Q: What does M06-HF give for a neutral Sn-site vacancy (V(Sn)) in Sn2SrTe3 (space group P-3m1) (24-atom cell) (remark: doubtful)?
A: The theoretical largest energy gap near the Fermi level is 2.894 eV and the theoretical highest occupied to lowest unoccupied eigenvalue gap is 2.894 eV.

Q: What does LDA give for a (11-20) film of WTi2VC4 (about 8 Å thick)?
A: The density of states within about 0.2 eV of the Fermi energy is 0.413 states/eV per atom.

Task: estimate the r²SCAN result for the neutral C interstitial (C(i)) in InTe8Zr4 (space group R-3m) (26-atom cell).
Answer: maximum host-atom displacement 0.980 Å

Task: estimate the BEEF-vdW result for the (110) surface of Mg2Y3Ag (space group P4/mmm) (5.2 Å film).
Answer: work function Φ 3.70 eV

Task: estimate the PBEsol result for Lu substituting for Y in ThSi2-type YSi2 (space group I41/amd) (1 in 10).
Answer: substitution energy E_sub 0.41 eV

Q: What does HSE06 give for a neutral In-on-I antisite (site 1 of 3) in TlIn4I5 (space group R-3m) (30-atom cell)?
A: The theoretical largest energy gap near the Fermi level is 0.657 eV, the theoretical highest occupied to lowest unoccupied eigenvalue gap is 0.029 eV, the net magnetic moment of the simulation cell (spin only) is 2 μ_B and the maximum local spin moment is 0.262 μ_B.

Task: estimate the HSE06 result for Mo3Nb4W2(11-20) surface (space group P-3m1) (4.5 Å film).
Answer: theoretical E_gap 0.00 eV

Q: What does r2SCAN+SOC give for ordered Cd0.2Hg0.8S0.2Se0.8(100) surface (space group I-4m2) (6.4 Å film) (remark: doubtful: it includes the strain energy of another functional's geometry)?
A: The γ_surf is 0.26 J m⁻².

Task: estimate the optB88-vdW result for Ta at the Hf position (Ta(Hf)) in Hf4InSn (space group P4/mcc) (1 in 16).
Answer: density of states within about 0.4 eV of the Fermi energy 0.675 states/eV per atom

Q: What does PBEsol give for NaFeP (space group P4/nmm)?
A: The cell volume per atom is 15.7 Å³ per atom.

Task: estimate the r²SCAN result for Au3La6Pd9Sb10Si2 (space group C222) (close pair) (remark: doubtful).
Answer: pair binding energy (negative = bound) -0.338 eV

Q: What does PET-OMAD-S (machine-learned potential) give for GeSc2Te (space group R3m)?
A: The ΔH_f is -1.01 eV/atom.